DFT results

- Ca3MnN3 in Cmcm, orthorhombic, double counting: following, bands: pbesol, kelvin: 600: PBEsol+DMFT at 600 K smaller of the magnetic-ion shares of the valence and conduction band edge states in DMFT, taken as 0 when no gap exists or a wide band sets it 42 %
- CrHf3N5 in Cm, monoclinic: r2SCAN meta-GGA calculated band gap E_g 0.15 eV
- Mn2Ga2Sn3Si2 in I4/mmm: DFT (PBEsol) volumetric mass density 6.86 g/cm3, E_hull (compound itself excluded from the hull) 75 meV atom⁻¹, DOS at E_F 0.56 per eV per atom
- AsF5 in I4/m, tetragonal: r2SCAN+rVV10, harmonic min ω_opt(Γ) (r2SCAN, < 0 if imaginary) -99 cm-1, r2SCAN frequency of the highest-lying Γ phonon before the LO-TO correction 773 cm-1, lowest cell-doubling phonon frequency (r2SCAN, negative if imaginary) -89 cm-1, largest imaginary phonon frequency (r2SCAN, given as negative, 0 if none) -99 cm-1, maximum phonon frequency (r2SCAN) 823 cm-1
- LiSn2As2 in P-3m1, trigonal: rev-vdW-DF2 formation enthalpy -0.25 eV per atom
- Ag2ScRuO5 in C2/m: r2SCAN meta-GGA average volume per atom 12.8 A^3/atom
- CmPS3 in P2_1/c, monoclinic: r2SCAN+rVV10 maximum local moment m_max 6.75 μ_B, J_s 0.80 T, magnetic energy difference ΔE = E_other − E_FM (lowest-energy other order) 0.8 meV per magnetic atom
- BiPtIr2O6 in Cmmm, orthorhombic: r2SCAN meta-GGA volumetric mass density 12.06 g/cm3, E_hull (compound itself excluded from the hull) 81 meV atom⁻¹, energy of cohesion 4.80 eV per atom, DOS at E_F 0.41 per eV per atom
- CoSbF6 in R-3, rhombohedral: r2SCAN+U+rVV10 average volume per atom 13.4 A^3/atom
- GeWO4 in Pnna, orthorhombic: B3LYP calculated band gap E_g 3.20 eV
- RuTa2O7 in P2_1/c, monoclinic: r2SCAN+rVV10 average volume per atom 11.4 A^3/atom
- FeSc2Te4 in P2/m, monoclinic: r2SCAN+rVV10 maximum local moment m_max 3.41 μ_B, J_s 0.00 T, magnetic energy difference ΔE = E_other − E_FM (lowest-energy other order) -39.2 meV per magnetic atom
- YTaN in Pmmn, orthorhombic: r2SCAN meta-GGA total magnetic moment per atom 0.00 μ_B/atom
- NbOF in Pmmm: r2SCAN meta-GGA volumetric mass density 3.91 g/cm3, E_hull (compound itself excluded from the hull) 128 meV atom⁻¹, energy of cohesion 6.10 eV per atom, DOS at E_F 0.29 per eV per atom
- SrLa2MnO6 in Cmcm, orthorhombic: r2SCAN+U volumetric mass density 5.78 g/cm3
- NaCe2Cl6 in P4_2/m, tetragonal: r2SCAN+U (remark: the magnetic order is undecided) total magnetic moment per atom 0.33 μ_B/atom